Crystal & Symmetry & Theory & Result \\
\hline
Hg$_5$S$_4$Cl$_2$ & #8 & r2SCAN+rVV10 & electrons per atom (filled shells, Hg 5d) 9.9; band centre from the valence band top (filled shells, Hg 5d) -6.23 eV; electrons per atom (filled shells, S 3p) 5.0; band centre from the valence band top (filled shells, S 3p) -2.56 eV; electrons per atom (filled shells, Cl 3p) 5.6; band centre from the valence band top (filled shells, Cl 3p) -2.31 eV \\
C10H24ClGaN2O2 & P-1 & r2SCAN+rVV10 & electrons per atom (filled shells, N 2p) 3.1; band centre from the valence band top (filled shells, N 2p) -4.60 eV; electrons per atom (filled shells, H 1s) 0.7; band centre from the valence band top (filled shells, H 1s) -4.98 eV; electrons per atom (filled shells, Ga 4s) 0.7; band centre from the valence band top (filled shells, Ga 4s) -6.40 eV \\